Computed values

r²SCAN gives tetragonal barium iridium silver germanide BaIrAgGe (space group P4/nmm, no. 129) an average Bader charge of Ba of 1.26 e, an average Bader charge of Ir of -0.77 e, an average Bader charge of Ag of -0.42 e and an average Bader charge of Ge of -0.08 e.

r²SCAN+U predicts that MgFeAlO4 (space group Imma) has an average Bader charge of Mg of 1.75 e, an average Bader charge of Fe of 1.86 e, an average Bader charge of Al of 2.58 e and an average Bader charge of O of -1.55 e.